| Formula | System | Method | Remark | Result |
|---|---|---|---|---|
| gaseous Rh(NH2)2 | name: diamidorhodium | ωB97M-V//ωB97X-D3(BJ) | - | spin degeneracy of the electronic ground state 2 |
| gaseous TaI⁺ | cation of: tantalum monoiodide | ωB97M-V//ωB97X-D3(BJ) | - | spin degeneracy of the electronic ground state 4 |
| gaseous Rh(CH3O)Cl2 | - | ωB97M-V//ωB97X-D3(BJ) | - | ground-state spin degeneracy 2S+1 1 |
| gaseous NHF⁺ | cation of: fluorohydridonitrogen | ωB97M-V//ωB97X-D3(BJ) | a ground state's spin is unsure | spin degeneracy of the electronic ground state 1 |
| gaseous MoH(CO)5⁺ | cation of: pentacarbonylhydridomolybdenum | ωB97M-V//ωB97X-D3(BJ) | - | spin degeneracy of the electronic ground state 1 |
| gaseous As(NMe2)⁻ | anion of: (dimethylamido)arsenic | ωB97M-V//ωB97X-D3(BJ) | - | spin degeneracy of the electronic ground state 2 |
| gaseous ZrCl(NMe2)2⁺ | cation of: chlorobis(dimethylamido)zirconium | ωB97M-V//ωB97X-D3(BJ) | - | spin degeneracy of the electronic ground state 1 |
| gaseous ReF5 | - | ωB97M-V//ωB97X-D3(BJ) | - | ground-state spin degeneracy 2S+1 3 |
| gaseous FeI(CO)4 | name: tetracarbonyliodoiron | ωB97M-V//ωB97X-D3(BJ) | - | spin degeneracy of the electronic ground state 2 |
| gaseous IrCp(PH3) | name: (cyclopentadienyl)(phosphine)iridium | ωB97M-V//ωB97X-D3(BJ) | - | spin degeneracy of the electronic ground state 3 |
| gaseous Ni(tfac)2 | tfac: trifluoroacetylacetonato | ωB97M-V//PBE0-D3(BJ) | spin-contaminated; a ground state's spin is unsure | ground-spin-state multiplicity 1 |
| gaseous MnMe(CO)⁻ | anion of: carbonyl(methyl)manganese | ωB97M-V//ωB97X-D3(BJ) | spin-contaminated | spin degeneracy of the electronic ground state 4 |
| gaseous Mo(N2)⁺ | cation of: (dinitrogen)molybdenum | ωB97M-V//ωB97X-D3(BJ) | - | spin degeneracy of the electronic ground state 6 |
| gaseous HfS | name: hafnium monosulfide | ωB97M-V//ωB97X-D3(BJ) | - | spin degeneracy of the electronic ground state 1 |
| gaseous RhCp(N2)⁺ | cation of: (cyclopentadienyl)(dinitrogen)rhodium | ωB97M-V//ωB97X-D3(BJ) | - | spin degeneracy of the electronic ground state 2 |
| gaseous Pb(OMe)2 | - | ωB97M-V//PBE0-D3(BJ) | - | ground-spin-state multiplicity 1 |
| gaseous CoCp(OH2) | name: aqua(cyclopentadienyl)cobalt | ωB97M-V//ωB97X-D3(BJ) | - | spin degeneracy of the electronic ground state 3 |
| gaseous MoCl4(NCMe)2 | NCMe: acetonitrile | ωB97M-V//PBE0-D3(BJ) | - | ground-spin-state multiplicity 3 |
| gaseous CClBr | name: bromochloromethylene | ωB97M-V//ωB97X-D3(BJ) | - | spin degeneracy of the electronic ground state 1 |
| gaseous Cr(acac)2⁺ | cation of: bis(acetylacetonato)chromium | ωB97M-V//ωB97X-D3(BJ) | - | spin degeneracy of the electronic ground state 4 |
| gaseous Rh(OH)3⁺ | cation of: trihydroxorhodium | ωB97M-V//ωB97X-D3(BJ) | - | spin degeneracy of the electronic ground state 2 |
| gaseous Rh(N2)⁻ | anion of: (dinitrogen)rhodium | ωB97M-V//ωB97X-D3(BJ) | - | spin degeneracy of the electronic ground state 1 |
| gaseous InH(OtBu)⁻ | anion of: (tert-butoxo)hydridoindium | ωB97M-V//ωB97X-D3(BJ) | - | spin degeneracy of the electronic ground state 1 |
| gaseous Mo(CO)3(PMe3)⁻ | anion of: tricarbonyl(trimethylphosphine)molybdenum | ωB97M-V//ωB97X-D3(BJ) | - | spin degeneracy of the electronic ground state 2 |